Calculated properties

With r²SCAN+rVV10, we obtain for ScAl4Bi4 (Pm, No. 6) a magnetization M of 0.00 μ_B/atom. Calculations on Mn2RuO6 (P42/mnm, No. 136) with r²SCAN yield a magnetization M of 0.44 μ_B/atom.